Computed values

formula; space group; system; functional; remark; cleaving energy [J/m^2]
2H-WSSe; -; two-dimensional structure, 3L; PET-MAD-S 1.6+D3(BJ) (machine-learned potential); -; 0.52
In4Se3S; C2/m; two-dimensional structure, 2L; r²SCAN+D3(BJ); -; 0.26
In2SeS; P-3m1; two-dimensional structure, 1-layer slab; SevenNet-0+D3(BJ) (machine-learned potential); -; 0.30
ThTe3; P2_1/m; two-dimensional structure, 1-layer slab; SevenNet-l3i5+D3(BJ) (machine-learned potential); -; 0.38
CrOCl; Pmmn; two-dimensional structure, 3L; r²SCAN+rVV10; -; 0.25
2H graphite (C); -; two-dimensional structure, 1-layer slab; vdW-DF-cx; -; 0.49
SbGaSe2Te; R3m; two-dimensional structure, 2L; PBE+D3(BJ); -; 0.49
CdCl2; R-3m; two-dimensional structure, 5L; PET-MAD-S 1.6+D3(BJ) (machine-learned potential); -; 0.24
VOClBr; Imm2; sheet, 1 layer; PBE+D3(BJ); -; 0.27
AsSbCl3I3; P3; two-dimensional structure, 2L; MACE-MPA-0+D3(BJ) (machine-learned potential); -; 0.16
BiSbTe3; P2_1/m; two-dimensional structure, 1-layer slab; PBE+D3(BJ); -; 0.46
AlOCl; Pmmn; two-dimensional structure, 1-layer slab; PET-OMat-S+D3(BJ) (machine-learned potential); -; 0.23
PtS2; P-3m1; sheet, 1 layer; PBE+D3(BJ); -; 0.58
romarchite (SnO); -; two-dimensional structure, 4L; DFT (LDA); -; 0.58
PtSnSe4; P2/m; two-dimensional structure, 1-layer slab; PBE+D3(BJ); -; 0.49
BiSbI6; P312; two-dimensional structure, 3L; r²SCAN+D3(BJ); -; 0.18
SbPO4; P2_1/m; two-dimensional structure, 1-layer slab; PBE+D3(BJ); -; 0.53
CdSiS3; P3m1; two-dimensional structure, 1-layer slab; r²SCAN+D3(BJ); doubtful: it includes the strain energy of another functional's geometry; 0.40
Bi2Sb2S3Te3; C2/m; sheet, 1 layer; optB88-vdW; -; 0.34
SrH4O3; Pmc21; sheet, 1 layer; MACE-MPA-0+D3(BJ) (machine-learned potential); -; 0.75
1T-SnSe2; P-3m1; sheet, 2 layers; PET-MAD-S 1.6+D3(BJ) (machine-learned potential); -; 0.31
α-GeSe; Pnma; two-dimensional structure, 2L; DFT (LDA); doubtful; 0.41
ZrTiSe2Te2; Pm; sheet, 1 layer; PBE+D3(BJ); -; 0.53
HfSSe; P3m1; two-dimensional structure, 3L; DFT (LDA); -; 0.21